Calculated properties

[HSE] TlSbTeO6 [P312, #149], neutral interstitial xenon, 27-atom cell, from the pure elements (remark: doubtful: it includes the strain energy of another functional's geometry): E_f = 3.03 eV
[HSE] ScCoZn [P31m], neutral H interstitial, 27-atom cell, from the pure elements (remark: doubtful: it includes the strain energy of another functional's geometry): E_f = -0.58 eV
[MACE-MPA-0 (machine-learned potential)] TaKN2 [I-42d, #122], neutral vacancy on the potassium sublattice, 32-atom cell, from the pure elements: E_f = 1.90 eV
[rSCAN] Al2Mo3W3 [R32, #155], neutral vacancy on the molybdenum sublattice, 32-atom cell, from the pure elements (remark: doubtful: it includes the strain energy of another functional's geometry): E_f = 3.76 eV
[r²SCAN] Zn3CuHf4 [P4/mmm, #123], neutral hafnium antisite on the zinc site (site 2 of 2), 32-atom cell, from the pure elements: E_f = 1.43 eV
[PET-OMAD-S (machine-learned potential)] Al3IrHf2 [P63/mmc, #194], neutral vacancy on the aluminum sublattice, 36-atom cell, from the pure elements: E_f = 2.40 eV
[GGA-PBEsol] Fe4ZrHf2Ge4 [C2/m, #12], neutral zirconium antisite on the hafnium site, 33-atom cell, from the pure elements: E_f = -0.23 eV
[PET-OMAD-S (machine-learned potential)] Rh5Ge7 [I4mm, #107], neutral germanium antisite on the rhodium site (5-fold site), 36-atom cell, Ge-rich: E_f = 1.93 eV
[r²SCAN+D3(BJ)-ATM] AgLaCaSe3 [Cmcm, #63], neutral silver antisite on the lanthanum site, 36-atom cell, from the pure elements (remark: doubtful: it includes the strain energy of another functional's geometry): E_f = 7.10 eV
[GGA-PBEsol] Bi2Se3 [P21/m, #11], neutral vacancy on the bismuth sublattice (site 1 of 2), 40-atom cell, Se-rich (remark: doubtful): E_f = 1.30 eV
[HSE] TaMo2 [P-3m1], neutral Mo vacancy (next to 8 Mo), 36-atom cell, Mo-rich (remark: doubtful: it includes the strain energy of another functional's geometry): E_f = 5.37 eV
[r²SCAN] Zn4HgCd3S8 [Pm, #6], neutral interstitial fluorine, 32-atom cell, from the pure elements: E_f = -1.45 eV
[BLYP+D3(BJ)] Zn2KCsAs2 [P-3m1, #164], neutral arsenic self-interstitial, 24-atom cell, from the pure elements (remark: doubtful: it includes the strain energy of another functional's geometry): E_f = 1.25 eV
[MACE-MPA-0 (machine-learned potential)] AlNiRuMg [F-43m, #216], neutral aluminum antisite on the nickel site, 32-atom cell, from the pure elements: E_f = 0.30 eV
[GGA-PBEsol] Mo4TaN5 [Amm2, #38], neutral nitrogen self-interstitial, 50-atom cell, from the pure elements: E_f = 4.01 eV
[HSE] CrZr2TaC4 [Cmmm], neutral C vacancy (next to 1 Cr, 1 Ta and 4 Zr), 32-atom cell, from the pure elements (remark: doubtful: it includes the strain energy of another functional's geometry): E_f = 0.64 eV